First-principles data

At the HISS level, H_i near the a-Al2O3/a-InGa3Zn2O8 interface (0.6 Å from interface 1 in a-InGa3Zn2O8, bonded to 1 O for q = +1 and to 1 Zn for q = -1) (remark: one site in one model; one charge is only metastable; its depth differs with its charge; the same calculation in HSE06 missed its lab check) shows a thermodynamic transition level ε(+1/0) relative to the valence band maximum of amorphous InGa3Zn2O8 of 6.25 eV.
According to hybrid DFT (HSE06), H_i near the a-HfO2/a-InGa3Zn2O8 interface (0.6 Å inside a-InGa3Zn2O8 from interface 2, coordinated by 1 O (q = +1) or by 1 Ga and 1 Hf (q = -1)) (remark: one site in one model; a metastable level; this method missed its lab check) has a thermodynamic transition level ε(0/-1) relative to the valence band maximum of amorphous InGa3Zn2O8 of 1.09 eV, a CTL (0/-1) depth below the a-InGa3Zn2O8 CBM of 1.77 eV, a thermodynamic transition level ε(0/-1) relative to the valence band maximum of amorphous HfO2 of 1.01 eV and a CTL (0/-1) depth below the a-HfO2 CBM of 4.55 eV.